Formula & Symmetry & System & Functional & Remark & Result \\
\hline
β-gallium(III) oxide & C2/m, monoclinic & gallium-site antimony, charge +1, spin 1/2, on the Ga site with 6 O at a mean 2.00 Å, about Cs symmetry, nucleus: O with 3 Ga at 1.89 to 2.15 Å and 1 Sb at 2.09 Å, 2.09 Å from the atom with the most spin & r²SCAN on HSE06 geometries & this charge is never the stable one; the sign means little, as η is near 1 & nuclear quadrupole coupling constant of ¹⁷O 2.18 MHz \\
hafnon (hafnium silicate) & - & hafnium-site manganese, charge -2, spin 5/2, about D2d symmetry, nucleus: O with 1 Si at 1.60 Å, 1 Hf at 2.15 Å and 1 Mn at 2.17 Å, 2.17 Å from the atom with the most spin, mean of 4 alike & r²SCAN on HSE06 geometries & - & nuclear quadrupole coupling constant of ¹⁷O -2.55 MHz; integrated spin magnetization in the atom's Voronoi volume 0.041 electrons \\
ZrSiO4 (zirconium silicate) & I4_1/amd, tetragonal & oxygen-site fluorine adjacent to zirconium-site lanthanum, charge -1, spin 1/2, about Cs symmetry, nucleus: O with 1 Si at 1.60 Å and 2 Zr at 2.14 to 2.21 Å, 2.14 Å from the atom with the most spin & DD-PBE0 on HSE06 geometries & this charge is never the stable one; the sign means little, as η is near 1 & nuclear quadrupole coupling constant of ¹⁷O -2.77 MHz \\
monoclinic hafnia & P2_1/c, monoclinic & hafnium-site silicon adjacent to hafnium-site strontium, charge -1, spin 1/2, about C1 symmetry, nucleus: O with 1 Si at 1.73 Å, 1 Hf at 2.26 Å and 1 Sr at 2.61 Å, 2.08 Å from the atom with the most spin & r²SCAN on HSE06 geometries & this charge is never the stable one & nuclear quadrupole coupling constant of ¹⁷O 7.18 MHz; integrated spin magnetization in the atom's Voronoi volume 0.447 electrons \\